Within PBEsol on HSE06 geometries, a regular Si-Si bond with added 2 H (charge 0; 1.0 Å into the Si from the interface; nearest its centre are Si at 0.7 Å, H at 0.8 Å and O at 2.0 Å) in a stack of Si₄O₅N₂/Si(001) stack (remark: atoms' shifts narrowly missed their lab check; one small model of the interface; a bond of the stack has broken) is found to have an initial-state Si 2p binding-energy shift caused by the defect (one atom 5.6 Å from the defect's centre) of -0.05 eV.

Within PBEsol on HSE06 geometries, an O vacancy (charge 0; 1.7 Å into the amorphous SiO2 from the interface at the C face (000-1) of 4H-SiC; nearest its centre are Si at 1.4 Å, Si at 1.4 Å and O at 2.3 Å) in a stack of model 3 of a 4H-SiC slab with SiO₂-covered polar surfaces (remark: atoms' shifts narrowly missed their lab check; one small model of the interface) is found to have an initial-state Si 2p binding-energy shift caused by the defect (one atom 1.4 Å from the defect's centre, the lower in value of 2 sorts there) of -0.19 eV, an initial-state Si 2p binding-energy shift caused by the defect (one atom 1.4 Å from the defect's centre, the higher in value of 2 sorts there) of -0.05 eV, an initial-state O 1s binding-energy shift caused by the defect (one atom 2.3 Å from the defect's centre) of 0.04 eV, an initial-state O 1s binding-energy shift caused by the defect (one atom 2.5 Å from the defect's centre) of 0.01 eV, an initial-state O 1s binding-energy shift caused by the defect (one atom 2.6 Å from the defect's centre) of -0.12 eV and an initial-state O 1s binding-energy shift caused by the defect (one atom 2.7 Å from the defect's centre, the lower in value of 2 sorts there) of -0.08 eV.

A Si vacancy (charge -1; spin moment 1 μB; 3.4 Å into the Si from the interface; nearest its centre are Si at 0.8 Å, Si at 2.1 Å and Si at 2.2 Å) in a stack of commensurately grown Si₀.₅Ge₀.₅ on the (001) surface of silicon was studied in PBEsol on HSE06 geometries (remark: atoms' shifts narrowly missed their lab check; one small model of the interface; atoms move off their sites), where its initial-state Si 2p binding-energy shift caused by the defect (one atom 3.6 Å from the defect's centre) equals -0.08 eV, its initial-state Si 2p binding-energy shift caused by the defect (mean over 2 atoms 3.7 Å from the defect's centre) equals -0.11 eV, its initial-state Si 2p binding-energy shift caused by the defect (mean over 3 atoms 3.8 Å from the defect's centre, the lower in value of 2 sorts there) equals -0.28 eV, its initial-state Si 2p binding-energy shift caused by the defect (one atom 3.8 Å from the defect's centre, the higher in value of 2 sorts there) equals -0.25 eV, its initial-state Si 2p binding-energy shift caused by the defect (mean over 3 atoms 3.9 Å from the defect's centre) equals -0.33 eV and its initial-state Si 2p binding-energy shift caused by the defect (one atom 4.4 Å from the defect's centre) equals -0.19 eV.

Within PBEsol on HSE06 geometries, a regular Si-Si bond with added 2 H (charge 0; 1.2 Å into the amorphous SiO2 from the interface; nearest its centre are Si at 1.2 Å, H at 1.3 Å and O at 1.5 Å) in a stack of SiO2 on Si(001) (remark: atoms' shifts narrowly missed their lab check; one small model of the interface) is found to have an initial-state Si 2p binding-energy shift caused by the defect (one atom 1.2 Å from the defect's centre) of -0.26 eV, an initial-state O 1s binding-energy shift caused by the defect (one atom 1.5 Å from the defect's centre) of -0.12 eV, an initial-state O 1s binding-energy shift caused by the defect (one atom 1.6 Å from the defect's centre) of -0.05 eV, an initial-state O 1s binding-energy shift caused by the defect (one atom 2.0 Å from the defect's centre) of -0.04 eV, an initial-state Si 2p binding-energy shift caused by the defect (one atom 2.6 Å from the defect's centre) of -0.22 eV and an initial-state Si 2p binding-energy shift caused by the defect (one atom 2.8 Å from the defect's centre) of -0.01 eV.

Within PBEsol on HSE06 geometries, an O vacancy with added F (charge +1; 5.7 Å into the amorphous SiO2 from the interface; nearest its centre are F at 0.2 Å, Si at 1.6 Å and O at 2.5 Å) in a stack of amorphous SiO2 on amorphous InGaZnO4 (remark: atoms' shifts narrowly missed their lab check; one small model of the interface) is found to have an initial-state Si 2p binding-energy shift caused by the defect (one atom 3.0 Å from the defect's centre) of 0.24 eV, an initial-state O 1s binding-energy shift caused by the defect (one atom 3.1 Å from the defect's centre) of 0.15 eV, an initial-state O 1s binding-energy shift caused by the defect (one atom 3.3 Å from the defect's centre) of 0.13 eV, an initial-state Si 2p binding-energy shift caused by the defect (one atom 3.7 Å from the defect's centre, the lower in value of 2 sorts there) of 0.14 eV, an initial-state Si 2p binding-energy shift caused by the defect (one atom 3.7 Å from the defect's centre, the higher in value of 2 sorts there) of 0.20 eV and an initial-state O 1s binding-energy shift caused by the defect (one atom 3.7 Å from the defect's centre) of 0.07 eV.

Within PBEsol on HSE06 geometries, a Si dangling bond (backed by two Ge and one Si) with added OH (charge 0; 0.3 Å into the amorphous SiO2 from the Si0.75Ge0.25/SiO2 interface at the channel's lower face; nearest its centre are O at 0.5 Å, H at 1.0 Å and Si at 1.3 Å) in a stack of HfO2/SiO2 on Si0.75Ge0.25(001) strained to Si (remark: atoms' shifts narrowly missed their lab check; one small model of the interface; the alloy is an ordered stand-in) is found to have an initial-state Si 2p binding-energy shift caused by the defect (one atom 1.3 Å from the defect's centre) of 0.63 eV, an initial-state Ge 2p binding-energy shift caused by the defect (one atom 2.9 Å from the defect's centre) of -0.01 eV, an initial-state O 1s binding-energy shift caused by the defect (one atom 2.9 Å from the defect's centre) of -0.10 eV, an initial-state Si 2p binding-energy shift caused by the defect (one atom 3.0 Å from the defect's centre) of 0.06 eV, an initial-state Ge 2p binding-energy shift caused by the defect (one atom 3.0 Å from the defect's centre) of -0.03 eV and an initial-state O 1s binding-energy shift caused by the defect (one atom 3.0 Å from the defect's centre) of -0.20 eV.